crystal & case & functional & remark & result \\
\hline
amorphous InGaZnO4 (cooled at 270 K/ps) & Ga atom (neighbours O at 1.84, 1.86, 2.01 and 2.13 Å; H at 1.65 Å; nearest metal Zn at 3.00 Å; 1.65 Å from the defect) at an O vacancy holding two H (charge +2; as one H on metal and a hydroxyl; the missing O was bonded to 2 In, 1 Ga and 1 Zn; nearest metals Ga at 1.7 Å, Zn at 2.2 Å, In at 2.3 Å, In at 2.3 Å and In at 3.7 Å) & LAK ΔSCF on r2SCAN geometries & not checked against measurements; a learned potential made the glass; without the cell's charged background, about 0.2 eV higher per unit of positive charge & core-level Ga 2p binding-energy shift (relative to its element's mean in the defect-free film) 0.67 eV \\
amorphous SiO2 with 4.1 OH per nm² & reaction nPrCOOH → C4H7O2* + H* (by O-H scission, opening one of the surface's Si-O bonds; nPrCOOH = butanoic acid), 1.45 nm² cell & rev-vdW-DF2//r2SCAN+rVV10 & not checked against measurements; one patch of a glass that a learned potential made; the slab has a lower form & reaction energy (from the separated reactants to the adsorbed products) -0.55 eV \\